| Formula | Symmetry | System | Functional | Remark | Result |
|---|---|---|---|---|---|
| CrTi2F9 | C2 | - | r2SCAN+U | - | ΔHf -3.5 eV/atom |
| half-Heusler BiNiZr | - | - | DFT-r2SCAN | - | ħω_p 4.2 eV; ⟨v_F²⟩^(1/2) 0.45 ×10⁶ m/s; density of states at the Fermi level for both spins 0.69 per eV per atom; electron-phonon coupling parameter λep 0.65; transport electron-phonon coupling constant 0.81; phonon energy at which the cumulative transport electron-phonon coupling reaches half its total 10 meV |
| LiBaPO4 | P31c | - | DFT-r2SCAN | - | 1D u_rms(Li) at 0 K 0.077 Å; 1D u_rms(Ba) at 0 K 0.038 Å; 1D u_rms(P) at 0 K 0.042 Å; 1D u_rms(O) at 0 K 0.065 Å |
| hexagonal barium zirconium selenide | #194 | electron carriers | HSE06 + spin-orbit coupling | - | Seebeck coefficient α for a doping density of 1e+18/cm³ at 900 K 9 uV/K; Seebeck coefficient α for a doping density of 1e+19/cm³ at 900 K -14 uV/K; Seebeck coefficient α for a doping density of 1e+20/cm³ at 900 K -126 uV/K |
| K2Mg(H2P2O7)2·2H2O | #2 | positive charge carriers (holes) | r2SCAN + spin-orbit coupling | The holes are so heavy that they may hop rather than move in bands, which the calculation assumes | Seebeck coefficient α for a doping density of 1e+18/cm³ at 900 K 830 uV/K; Seebeck coefficient α for a doping density of 1e+19/cm³ at 900 K 632 uV/K; Seebeck coefficient α for a doping density of 1e+20/cm³ at 900 K 433 uV/K; Seebeck coefficient α for a doping density of 1e+21/cm³ at 900 K 232 uV/K |
| lead diselenide (PbSe2) | #205 | electron carriers | r2SCAN + spin-orbit coupling | The undoped crystal's own electrons and holes change the coefficient by 10 μV/K or more up to 10¹⁹ per cm³ at 600 K and up to 10²⁰ at 900 K, and the second set's often at heavier doping and lower temperature too. Those values, of which some even have their sign reversed, hang on the gap, and on giving electrons and holes the same relaxation time. r2SCAN usually makes a gap too narrow. HSE06 gives these bands a gap of 0.32 eV | Seebeck coefficient α for a doping density of 1e+18/cm³ at room temperature -177 uV/K; Seebeck coefficient α for a doping density of 1e+19/cm³ at room temperature -103 uV/K; Seebeck coefficient α for a doping density of 1e+20/cm³ at room temperature -158 uV/K; Seebeck coefficient α for a doping density of 1e+21/cm³ at room temperature -94 uV/K |
| CuInSiTe4 | #82 | - | r2SCAN + spin-orbit coupling | The undoped crystal's own electrons and holes change the coefficient by 10 μV/K or more up to 10¹⁸ per cm³ at 900 K, and the second set's often at heavier doping and lower temperature too. Those values hang on the gap, and on giving electrons and holes the same relaxation time. r2SCAN usually makes a gap too narrow. HSE06 gives these bands a gap of 1.51 eV | intrinsic a-axis thermopower at 600 K -132 uV/K; intrinsic a-axis thermopower at 900 K -182 uV/K; c-axis Seebeck coefficient αc (undoped, T = 600 K) 4 uV/K; c-axis Seebeck coefficient αc (undoped, T = 900 K) 51 uV/K |
| CrRh3 | #221 | - | DFT-r2SCAN | - | frequency of the highest phonon mode 275 cm⁻¹; centroid of the phonon DOS 179 cm⁻¹; Debye temperature from the first moment of the phonon density of states 343 K; max. phononic bandgap width 0 cm⁻¹; energy of zero-point lattice vibrations 33.3 meV/atom; cV(298 K) 0.259 J g⁻¹ K⁻¹ |
| Ag2GaAlTe4 | I-4 | - | HSE06 + spin-orbit coupling | - | σa/τ (undoped, 900 K) 0.00039 ×10¹⁸ per Ω m s; relaxation-time-normalized electrical conductivity of the undoped crystal parallel to the c axis at 900 K 0.00038 ×10¹⁸ per Ω m s |
| FeO6SbY | #149 | - | r2SCAN+U and PBEsol+U | - | elastic constant C11 273 GPa; elastic constant C12 133 GPa; elastic constant C13 100 GPa; elastic constant C33 187 GPa; elastic constant C44 75.1 GPa; elastic constant C15 26.6 GPa |
| Mg2TaMoO6 | R3 | - | r2SCAN+U | - | 1D u_rms(Mg) at 0 K 0.050 Å; 1D u_rms(Ta) at 0 K 0.027 Å; 1D u_rms(Mo) at 0 K 0.031 Å; 1D u_rms(O) at 0 K 0.053 Å |
| Ag2CdSnSe4 | I-42m | - | r2SCAN+rVV10 | has imaginary modes | phonon ω_min (imaginary modes negative) -13 cm⁻¹ |
| CsLiSO3·2H2O | #8 | electron carriers | HSE06 + spin-orbit coupling | - | Seebeck coefficient α for a doping density of 1e+18/cm³ at 600 K -659 uV/K; Seebeck coefficient α for a doping density of 1e+19/cm³ at 600 K -461 uV/K; Seebeck coefficient α for a doping density of 1e+20/cm³ at 600 K -266 uV/K; Seebeck coefficient α for a doping density of 1e+21/cm³ at 600 K -101 uV/K |
| Al2Te2IBr | Cm | - | DFT-r2SCAN | - | VBM shift per unit temperature at room temperature excluding lattice expansion 0.35 meV/K; ZPR_v at fixed lattice constants 55 meV; valence band edge shift at room temperature (fixed lattice) 138 meV |
| barium magnesium orthosilicate (BaMgSiO4) | #173 | electron carriers | r2SCAN + spin-orbit coupling | - | Seebeck coefficient α for a doping density of 1e+18/cm³ at 900 K -548 uV/K; Seebeck coefficient α for a doping density of 1e+19/cm³ at 900 K -351 uV/K; Seebeck coefficient α for a doping density of 1e+20/cm³ at 900 K -167 uV/K |
| CuZnV2O7 | C2 | at 300 K | DFT-r2SCAN | - | lattice contribution to the thermal conductivity along a within one grain of size 100 nm 1.3 W/(m K); grain-interior phonon thermal conductivity parallel to b at 100 nm grain size 1.6 W/(m K); grain-interior phonon thermal conductivity parallel to c at 100 nm grain size 1.8 W/(m K) |